Computed values

Sr [Im-3m], -1.5% biaxial strain in the (111) plane; PET-OMAD-S (machine-learned potential); energy relative to the unstrained cell 2.245 meV/atom; mean in-plane stress, positive in tension -0.492 GPa